| Formula | Space group | System | Theory | Remark | Valence band maximum below the vacuum level [eV] |
|---|---|---|---|---|---|
| Ag2SnTe3 | Cmc21, orthorhombic | (110) surface plane, film 20.2 angstroms in thickness | DFT (PBEsol) | - | 4.89 |
| NaLuPo2 | R-3m | (11-20) surface, 4.4 Å film | PBEsol+D3 | - | 4.99 |
| Li3LaAs2 | P-3m1, trigonal | (10-10) surface plane, film 7.5 angstroms in thickness | DFT (PBEsol) | - | 3.69 |
| Ga4Se3S | Pmc21, orthorhombic | freestanding sheet, layer number N = 1 | HISS+SOC | doubtful | 6.74 |
| SnGeSe4 | P21/m | sheet, 1 layer | DFT-LDA | - | 5.80 |
| ZrSnS3Se | Pmn21, orthorhombic | freestanding sheet, layer number N = 1 | rVV10 | doubtful | 6.41 |
| KCrO2 | P63/mmc, hexagonal | (11-20) surface plane, film 7.6 angstroms in thickness | HSEsol | not the ground state | 2.77 |
| Sn3Ge2Se10 | C2/m, monoclinic | freestanding sheet, 2-layer slab | HSE06+D3(BJ) | - | 6.33 |
| InTaO4 | Cmmm | (100) surface, 6.8 Å film | r²SCAN+D3(BJ)-ATM | - | 7.61 |
| Mo2SSeTe2 | - | freestanding sheet | HSE06+SOC | doubtful | 5.39 |
| MgHg2SeTe2 | Cm, monoclinic | (010) surface plane, film 6.8 angstroms in thickness | MS0 | - | 5.41 |
| MgZn2P2 | P-3m1 | (11-20) surface, 3.9 Å film | TASK | - | 5.14 |
| Cs2CdAsH | P21/m, monoclinic | (100) surface plane, film 14.5 angstroms in thickness | DFT (r2SCAN) | - | 2.19 |
| InClBr2 | C2, monoclinic | freestanding sheet, 2-layer slab | HSEsol | - | 8.31 |
| WMo2S5Te | Cm, monoclinic | freestanding sheet, layer number N = 1 | HSE12s | doubtful | 5.58 |
| Ga2AlAsTe3 | Cm | (010) surface, 4.1 Å film | hybrid DFT (HSE06) | - | 6.02 |
| TiSn2S2Se4 | C2/m | sheet, 1 layer | HISS | - | 6.51 |
| W2SeTe3 | Pmc21, orthorhombic | freestanding sheet, 3-layer slab | r²SCAN+rVV10 | doubtful | 4.32 |
| MgZn2O3 | C2221, orthorhombic | (110) surface plane, film 8.6 angstroms in thickness | DFT (r2SCAN) | - | 6.30 |
| YMoO3 | Pnma | (100) surface, 11.8 Å film | DFT (r2SCAN) | not the ground state | 3.33 |
| In8Te2Se3S3 | - | neutral Te-site vacancy (site 2 of 2) in a sheet, 32-site supercell | DFT (PBEsol) | doubtful | 5.47 |
| CaHSBr | P63mc, hexagonal | (11-20) surface plane, film 8.7 angstroms in thickness | hybrid DFT (HSE06) | - | 7.21 |
| NaAlI4 | I-4, tetragonal | (100) surface plane, film 17.8 angstroms in thickness | MS1 | - | 6.76 |
| ZrF4 | - | neutral F-site vacancy in a sheet, 40-site supercell | hybrid DFT (HSE06) | - | 3.61 |